* antiperovskite Sc3BIn: DFT-PBEsol incompressibility 83 GPa
* In2Ga2STe2Se [Pm, No. 6]: PET-MAD-S 1.6+D3(BJ) (machine-learned potential) incompressibility 27 GPa